the gas-phase reaction Hf(N(CH3)2)3Cp + HOSiH2OSiH2OH → Hf(OSiH2OSiH2OH)(N(CH3)2)3 + CpH, second reactant: a molecular model of a pair of neighbouring silanols; surface modeled: silica
functional: ωB97M-V//ωB97X-D3(BJ)
remark: not checked against measurements; a proton relay through the neighboring OH wasn't searched, and can be far lower; another of the model's groups binds in the highest saddle, which may lie too low
enthalpy of the singlet transition state relative to the separated reactants at 298 K: 10.3 kJ mol⁻¹

BBr3 + Si2H6 → BBr2SiH3 + SiH3Br (silylation, gas phase)
functional: PBE0-D3(BJ)//ωB97X-D3(BJ)
remark: not checked against measurements
enthalpy of the singlet transition state relative to the separated reactants at 298 K: 117.9 kJ mol⁻¹

the gas-phase reaction TaCl4(NHEt) → TaHCl4 + HN=CHMe
functional: ωB97M(2)//PBE0-D3(BJ)
remark: not checked against measurements; the saddle lies below the separated products
one-step activation enthalpy at 298 K: 156.3 kJ mol⁻¹

gas-phase ligand-exchange reaction CrO2Cl2 + Al(CH3)3 → CrO2(CH3)Cl + Al(CH3)2Cl
functional: ωB97M-V//ωB97X-D3(BJ)
remark: not checked against measurements
enthalpy of the singlet transition state relative to the separated reactants at 298 K: 6.0 kJ mol⁻¹

the gas-phase reaction Ta(OMe)5 + SiH4 → TaH(OMe)4 + SiH3(OMe)
functional: r²SCAN-D4//PBE0-D3(BJ)
remark: not checked against measurements; the saddle lies below the separated products
enthalpy of activation at 298 K (one step, relative to separated reactants): 25.9 kJ mol⁻¹

homogeneous gas reaction in which PtCl2(CO)2 oxidatively adds SiH4 to afford PtH(SiH3)Cl2(CO)2
functional: PBE0-D3(BJ)//ωB97X-D3(BJ)
remark: the same calculation in ωB97M-V missed its lab check on activation energies
enthalpy of the singlet transition state relative to the separated reactants at 298 K: 86.6 kJ mol⁻¹

gas-phase reaction SiMe3(NHSiMe3) + H2O → SiMe2(NHSiMe3)(OH) + CH4
functional: ωB97M(2)//PBE0-D3(BJ)
remark: not checked against measurements; the barrier from the reactants' complex may be much higher
enthalpy of activation at 298 K (one step, relative to separated reactants): 185.7 kJ mol⁻¹

the gas-phase reaction SiMeCl3 + HF → SiMeFCl2 + HCl
functional: r²SCAN-D4//PBE0-D3(BJ)
remark: not checked against measurements; the barrier from the reactants' complex may be much higher
enthalpy of activation at 298 K (one step, relative to separated reactants): 102.2 kJ mol⁻¹

the gas-phase reaction Rh(MeCp)(chd) → Rh(cyclo[CH2CHCHCHCHCH]) + MeCpH, MeCpH: 1-methylcyclopentadiene, chd: 1,3-cyclohexadiene
functional: r²SCAN-D4//PBE0-D3(BJ)
remark: the same calculation in ωB97M-V missed its lab check on main-group barriers; the saddle lies below the separated products
ΔH‡(298 K), single step: 261.2 kJ mol⁻¹

the gas-phase reaction InH2I → InH + HI
functional: ωB97M(2)//PBE0-D3(BJ)
remark: not checked against measurements
one-step activation enthalpy at 298 K: 183.4 kJ mol⁻¹

gas-phase reaction Al(C2H5)2(dmap) → Al(CH3N(CH3)CHCH(CH3)O)(C2H5) + C2H6, dmap: 1-dimethylamino-2-propoxide
functional: optB88-vdW//PBE0-D3(BJ)
remark: the same calculation in ωB97M-V missed its lab check on main-group barriers
ΔH‡(298 K), single step: 231.0 kJ mol⁻¹

gas-phase reaction Si2H6 → SiH2 + SiH4
functional: ωB97M(2)//ωB97M-V
remark: the same calculation in ωB97M-V missed its lab check; the saddle lies below the separated products
one-step activation enthalpy at 298 K: 181.2 kJ mol⁻¹

Cu + SiCl4 product channel of the gas-phase CuCl + SiCl3 reaction
functional: CCSD(T)//ωB97X-D3(BJ)
remark: the same calculation in ωB97M-V missed its lab check on activation energies; its basis overbinds saddles with such heavy atoms, so the barrier is probably too low
enthalpy of activation at 298 K (doublet pathway, from separated reactants): -56.0 kJ mol⁻¹

gas-phase reaction HF + SiH3OSiOSiH3 → SiHF(OSiH3)2, second reactant: a molecular model of a twofold Si, which is a silylene; surface modeled: silica
functional: PW6B95-D3(BJ)//ωB97X-D3(BJ)
remark: not checked against measurements
enthalpy of the singlet transition state relative to the separated reactants at 298 K: 62.5 kJ mol⁻¹

gas-phase reaction MoOCl4 + H2O → MoOCl3(OH) + HCl
functional: ωB97M-V//PBE0-D3(BJ)
remark: not checked against measurements; the barrier from the reactants' complex may be much higher
enthalpy of activation at 298 K (one step, relative to separated reactants): 24.9 kJ mol⁻¹
apparent Gibbs free energy barrier of the single step at 298 K and 1 bar, relative to infinitely separated reactants: 68 kJ mol⁻¹
apparent Gibbs free energy barrier of the single step at 500 K and 1 bar, relative to infinitely separated reactants: 98 kJ mol⁻¹
apparent Gibbs free energy barrier of the single step at 700 K and 1 bar, relative to infinitely separated reactants: 127 kJ mol⁻¹

the gas-phase reaction Al(NEtMe)3 + NH3 → Al(NH2)(NEtMe)2 + HNEtMe
functional: CCSD(T)//PBE0-D3(BJ)
remark: not checked against measurements; the saddle lies below the separated products; the reactants first form a complex; the barrier from the reactants' complex may be much higher
enthalpy of activation at 298 K (one step, relative to separated reactants): -28.3 kJ mol⁻¹

gas-phase reaction HfCl3(NHEt) → HfHCl3 + HN=CHMe
functional: ωB97M(2)//PBE0-D3(BJ)
remark: not checked against measurements; the saddle lies below the separated products
one-step activation enthalpy at 298 K: 166.1 kJ mol⁻¹

the gas-phase reaction SeH(NEtMe) → Se + HNEtMe
functional: PBE0-D3(BJ)
remark: not checked against measurements; the products need a change of spin
one-step activation enthalpy at 298 K: 133.1 kJ mol⁻¹
one-step entropy change on activation at 298 K and 1 bar: -4 J/(mol K)

the gas-phase reaction Zn(OEt)2 → Zn(OH)(OEt) + C2H4
functional: PBE0-D3(BJ)
remark: not checked against measurements
one-step activation enthalpy at 298 K: 244.1 kJ mol⁻¹
one-step entropy change on activation at 298 K and 1 bar: 11 J/(mol K)

gas-phase reaction Al(OMe)3 + NH3 → Al(NH2)(OMe)2 + MeOH
functional: r²SCAN-D4//PBE0-D3(BJ)
remark: not checked against measurements; the saddle lies below the separated products; the reactants first form a complex; the barrier from the reactants' complex may be much higher
enthalpy of activation at 298 K (one step, relative to separated reactants): -42.5 kJ mol⁻¹

gas-phase reaction Si2H6 + HF → SiH3F + SiH4
functional: ωB97M-V//PBE0-D3(BJ)
remark: not checked against measurements; the barrier from the reactants' complex may be much higher
enthalpy of activation at 298 K (one step, relative to separated reactants): 140.1 kJ mol⁻¹
apparent Gibbs free energy barrier of the single step at 298 K and 1 bar, relative to infinitely separated reactants: 179 kJ mol⁻¹
apparent Gibbs free energy barrier of the single step at 500 K and 1 bar, relative to infinitely separated reactants: 205 kJ mol⁻¹
apparent Gibbs free energy barrier of the single step at 700 K and 1 bar, relative to infinitely separated reactants: 232 kJ mol⁻¹

gas-phase reaction TiMe4 + H2S → TiMe3(SH) + CH4
functional: r²SCAN-D4//PBE0-D3(BJ)
remark: not checked against measurements; the barrier from the reactants' complex may be much higher
enthalpy of activation at 298 K (one step, relative to separated reactants): 25.4 kJ mol⁻¹

MoOCl4 + Si2Cl6 → MoO(SiCl3)Cl3 + SiCl4 (silylation, gas phase)
functional: r²SCAN-D4//ωB97X-D3(BJ)
remark: not checked against measurements
enthalpy of the singlet transition state relative to the separated reactants at 298 K: 185.1 kJ mol⁻¹

gas-phase reaction Al(CH3CH(CH2)CH3)2(iPr-amd) → AlH(CH3CH(CH2)CH3)(iPr-amd) + CH3C(CH2)CH3, iPr-amd: N,N'-diisopropylacetamidinate
functional: rev-vdW-DF2//PBE0-D3(BJ)
remark: the same calculation in ωB97M-V missed its lab check on main-group barriers
ΔH‡(298 K), single step: 164.7 kJ mol⁻¹

O-transfer channel of the gas-phase MoO2Br2 + CO reaction leading to MoOBr2 + CO2
functional: ωB97M-V//ωB97X-D3(BJ)
remark: this method missed its lab check on activation energies
enthalpy of the singlet transition state relative to the separated reactants at 298 K: 129.5 kJ mol⁻¹

gas-phase reaction Al(CH3)2Cl + CH3OH → Al(CH3O)(CH3)Cl + CH4
functional: PBE0-D3(BJ)//ωB97X-D3(BJ)
remark: the same calculation in ωB97M-V missed its lab check on activation energies
enthalpy of the singlet transition state relative to the separated reactants at 298 K: -30.6 kJ mol⁻¹

bimolecular gas-phase abstraction step H + RuCl4 → RuCl3 + HCl
functional: ωB97M-V//ωB97X-D3(BJ)
remark: this method missed its lab check on activation energies; a ground state's spin is unsure; a far lower saddle may exist
ΔH_act at 298 K (quartet PES, separated reactants as zero): -151.4 kJ mol⁻¹

gas-phase reaction HCl + Si(OH)(OSiH3)3 → H2O + SiCl(OSiH3)3, second reactant: a molecular model of a lone silanol; surface modeled: silica
functional: PBE0-D3(BJ)//ωB97X-D3(BJ)
remark: not checked against measurements
enthalpy of the singlet transition state relative to the separated reactants at 298 K: 73.0 kJ mol⁻¹

the gas-phase protolysis Si(CH3)4 + HCl → SiCl(CH3)3 + CH4
functional: ωB97M-V//ωB97X-D3(BJ)
remark: this method missed its lab check on activation energies
enthalpy of the singlet transition state relative to the separated reactants at 298 K: 147.1 kJ mol⁻¹

gas-phase reaction MoOCl4 + CH3OH → MoO(CH3O)Cl3 + HCl
functional: CCSD(T)//ωB97X-D3(BJ)
remark: the same calculation in ωB97M-V missed its lab check on activation energies; its basis overbinds saddles with such heavy atoms, so the barrier is probably too low
enthalpy of the singlet transition state relative to the separated reactants at 298 K: 1.6 kJ mol⁻¹

gas-phase reaction Hf(OtBu)4 + H2O → Hf(OH)(OtBu)3 + tBuOH
functional: r²SCAN-D4//PBE0-D3(BJ)
remark: not checked against measurements; the saddle lies below the separated products; the reactants first form a complex; the barrier from the reactants' complex may be much higher
enthalpy of activation at 298 K (one step, relative to separated reactants): -20.0 kJ mol⁻¹

gas-phase protolysis CoCp(CO)2 + HI → CoI(CO)2 + CpH
functional: r²SCAN-D4//ωB97X-D3(BJ)
remark: the same calculation in ωB97M-V missed its lab check on activation energies
298 K activation enthalpy for the triplet channel measured from the separated-reactant asymptote: 88.5 kJ mol⁻¹